First-principles data

LDA run on FeB-type MnB (001) surface, t_film = 6.2 Å finished: net magnetic moment = 0.90 μB/atom
PBEsol+U run on GdYGe2 in Amm2 finished: net magnetic moment = 1.81 μB/atom
WC run on Mg3CoSi2O8 in Pmc21, no. 26 finished: net magnetic moment = 0.21 μB/atom
r²SCAN run on FeCo2 in P-6m2, no. 187 finished: net magnetic moment = 2.00 μB/atom